Calculated properties

According to r2SCAN+rVV10, Rb6Au2H3Br [C2/m] has a CBM effective mass of 0.66 m_0.
According to DFT-r2SCAN, ZrIn2 [Cmmm] has a ρ × λ (worst axis) of 33.7 ×10⁻¹⁶ Ω m².
At the DFT-r2SCAN level, Sc4SnGeC [Cmcm] shows an imaginary part of the interband dielectric function at 0.5 eV of 21, an imaginary part of the interband dielectric function at 0.75 eV of 25, an imaginary part of the interband dielectric function at 1 eV of 18, an imaginary part of the interband dielectric function at 1.25 eV of 15, an imaginary part of the interband dielectric function at 1.5 eV of 17 and an imaginary part of the interband dielectric function at 2 eV of 20.
At the DFT-r2SCAN level, Sr2PdZn4Ge3 [P-4m2] shows an imaginary part of the interband dielectric function at 3 eV of 16 and an imaginary part of the interband dielectric function at 5 eV of 7.0.
At the DFT-r2SCAN level, ScMgAl2 [P4/mmm] shows a hyperbolic window width of 0.00 eV and a mean imaginary part of the interband dielectric function from 800 to 2500 nm of 21.
At the r2SCAN+rVV10 level, Rb4LiCe3S8 [R-3m] shows an average volume per atom of 27.9 Å^3/atom.
At the r2SCAN+U level, Rb2NpO2Br4 [C2/m] shows an absolute value of eQV_zz/h at the oxygen nucleus of 0.910 MHz, a highest O NQR frequency of 0.273 MHz, a principal EFG component Vzz at the Br site of 12.0 ×10²¹ V/m², a Br quadrupolar asymmetry parameter ηQ of 0.97, an absolute value of eQV_zz/h at the bromine nucleus of 89.6 MHz and a highest Br NQR frequency of 51.3 MHz.
According to DFT-r2SCAN, V4W3Mo4 [C2/m] has a V 3d contribution to N(EF) in states per eV per V atom of 0.62, a W 5d contribution to N(EF) in states per eV per W atom of 0.29 and a Mo 4d contribution to N(EF) in states per eV per Mo atom of 0.30.
According to DFT-r2SCAN, Ba3Zn4Sn4 [Immm] has an imaginary part of the interband dielectric function at 0.5 eV of 21, an imaginary part of the interband dielectric function at 0.75 eV of 15, an imaginary part of the interband dielectric function at 1 eV of 15, an imaginary part of the interband dielectric function at 1.25 eV of 18, an imaginary part of the interband dielectric function at 1.5 eV of 18 and an imaginary part of the interband dielectric function at 2 eV of 22.
According to r2SCAN shifted to the HSE06 gap, CdP6N12H4 [Cmce] has an absorption threshold for vertical transitions at α = 1 μm⁻¹ of 5.79 eV, a calculated absorption edge offset above Eg of 0.15 eV, an absorption threshold for vertical transitions at α = 10 μm⁻¹ of 6.14 eV, a 589 nm absorption coefficient due to k-conserving transitions of 0.00 per μm and a η_max of an ideal 0.5 μm thick solar cell (direct transitions only) of 0.0 %.
At the r2SCAN+rVV10 level, Sr4N2ICl [R-3m] shows an electron occupation of the 2p subshell per nitrogen atom of 4.9, a band center ε_2p − E_VBM of occupied N states of -0.32 eV, an electron occupation of the 5p subshell per iodine atom of 5.7, a band center ε_5p − E_VBM of occupied I states of -3.28 eV, an electron occupation of the 3p subshell per chlorine atom of 5.7 and a band center ε_3p − E_VBM of occupied Cl states of -4.95 eV.
At the DFT-r2SCAN level, WRh6Pt [C2/m] shows a N(EF) of 1.18 per eV per atom.